{"formula": "dried a-SiO2 with strained, exposed Si sites and 1.4 free OH/nm²", "case": "reaction SiHCl3 → SiHCl2* + Cl* (opening one of the surface's Si-O bonds), 1.45 nm² cell, gas at 10 Pa", "xc": "transition-state theory on optB88-vdW//r2SCAN+rVV10", "remark": "r2SCAN+rVV10 missed its lab check on sticking probabilities; one patch of a glass that a learned potential made; the slab has a lower form", "Arrhenius activation energy at 250 °C, relative to the adsorbed state [eV]": 0.44, "decadic logarithm of the rate coefficient in s⁻¹ for reaction out of the adsorbed state at 250 °C": 7.3, "log10(k_rev/s⁻¹) at 250 °C": 1.4, "log₁₀ of the forward reaction rate per surface site (s⁻¹) at 250 °C, back reaction ignored": 1.6}